Calculations on InAlSi<sub>2</sub>O<sub>7</sub> (C2, #5) with DFT (LDA) (remark: doubtful: it includes the strain energy of another functional's geometry) yield an energy of mixing from In2Si2O7 and Al2Si2O7 in the C2/m structure of -6.133 meV/atom.